1. Hf4SiN2 (Cmcm), (110) surface: DFT-r2SCAN surface energy γ 2.10 J/m^2
2. In2MoO6 (P42/mnm), (211) surface: DFT-r2SCAN surface energy γ 0.95 J/m^2